First-principles data

Hf(OMe)4 adsorbed on bare RuO2(110) (not dissociated, surface concentration 0.85E14 cm-2) was studied in rev-vdW-DF2, where its shortest bond from adsorbate Hf to surface O equals 2.24 Å.
Within r2SCAN+rVV10, Hf(MeCp)2Me(OMe) adsorbed on hydroxylated monoclinic HfO2(-111), with 2.3 terminal OH and 2.3 bridging OH per nm² (coverage 0.76 per nm², intact) is found to have a shortest bond from adsorbate Hf to surface O of 2.62 Å, a shortest bond from adsorbate O to surface Hf of 2.14 Å, a largest change in Hf-O bond length on adsorption of 0.277 Å, a largest change in Hf-C bond length on adsorption of 0.072 Å and a largest change in C-O bond length on adsorption of 0.032 Å.
HfCl4 over Pt(111) partly covered by a (2×2) O adlayer of one-quarter monolayer in fcc threefold hollows (not dissociated, surface concentration 0.94E14 cm-2) was studied in rev-vdW-DF2 (remark: a bond of the surface opens), where its shortest bond from adsorbate Hf to surface O equals 1.88 Å.
Within r2SCAN+rVV10, Hf(NMe2)4 adsorbed on Ge(100)-(2×1), with one OH and one H on each dimer, and every OH on the same side of the row (not dissociated, surface concentration 0.78E14 cm-2) (remark: at best metastable, as a reacted form is lower in r2SCAN+rVV10) is found to have a shortest bond from adsorbate Hf to surface O of 2.36 Å, a shortest hydrogen bond (O-H···N, from the surface's H to the acceptor) of 1.76 Å, a largest change in Hf-N bond length on adsorption of 0.090 Å and a largest change in C-N bond length on adsorption of 0.023 Å.
Within r2SCAN+rVV10, HfF4 on hydroxylated α-Al2O3(0001) with 15.3 bridging OH per nm² (not dissociated, surface concentration 0.73E14 cm-2) is found to have a shortest bond from adsorbate Hf to surface O of 2.37 Å, a shortest hydrogen bond (O-H···F, from the surface's H to the acceptor) of 1.71 Å and a largest change in Hf-F bond length on adsorption of 0.093 Å.
HfI4 on O-precovered W(110) (half monolayer, threefold hollows, 2×1 periodicity) (not dissociated, surface concentration 0.88E14 cm-2) was studied in rev-vdW-DF2, where its shortest bond from adsorbate Hf to surface O equals 2.04 Å.
Hf(NMe2)4 adsorbed on Ir(111), with a quarter layer of O in fcc hollows (2×2) (coverage 0.98 per nm², intact) was studied in vdW-DF2, where its shortest bond from adsorbate Hf to surface O equals 2.23 Å.
Hf(OMe)4 adsorbed on Mo(110), with half a layer of O in threefold hollows (2×1) (not dissociated, surface concentration 0.89E14 cm-2) was studied in vdW-DF2, where its shortest bond from adsorbate Hf to surface O equals 2.31 Å.
HfBr4 adsorbed on dehydrated a-SiO2 with strained, exposed Si sites and a free OH density of 1.4 nm⁻² (not dissociated, surface concentration 0.69E14 cm-2) was studied in r2SCAN+rVV10 (remark: one small patch, and a learned potential made the glass; the surface is metastable, as it has a lower form; at best metastable, as a reacted form is lower in r2SCAN+rVV10), where its shortest bond from adsorbate Hf to surface O equals 2.29 Å, its shortest hydrogen bond (O-H···Br, from the surface's H to the acceptor) equals 2.53 Å and its largest change in Br-Hf bond length on adsorption equals 0.073 Å.
Within r2SCAN+rVV10, HfCl4 adsorbed on hydroxylated β-Ga2O3(010), with 5.8 terminal OH and 5.8 bridging OH per nm² (coverage 0.73 per nm², intact) is found to have a shortest bond from adsorbate Hf to surface O of 2.18 Å, a shortest hydrogen bond (O-H···Cl, from the surface's H to the acceptor) of 2.14 Å and a largest change in Hf-Cl bond length on adsorption of 0.191 Å.
Within vdW-DF2, HfF4 on TiN(111) terminated by a complete O layer in the following N positions, with H on one third of the O (not dissociated, surface concentration 1.08E14 cm-2) (remark: an idealized termination) is found to have a shortest bond from adsorbate Hf to surface O of 2.31 Å.
Within vdW-DF2, Hf(NEt2)4 adsorbed on Ru(0001), with a quarter layer of O in hcp hollows (2×2) (not dissociated, surface concentration 0.57E14 cm-2) is found to have a shortest bond from adsorbate Hf to surface O of 2.44 Å.
Within r2SCAN+rVV10, Hf(NMe2)4 adsorbed on hydroxylated wurtzite ZnO(0001), with 5.6 bridging OH per nm² (coverage 0.92 per nm², intact) (remark: the slab has an unscreened polarization field; a bond of the surface opens) is found to have a shortest bond from adsorbate Hf to surface O of 2.21 Å, a shortest bond from adsorbate N to surface Zn of 2.07 Å, a largest change in Hf-N bond length on adsorption of 0.213 Å, a largest change in C-N bond length on adsorption of 0.025 Å and a largest change in C-H bond length on adsorption of -0.012 Å.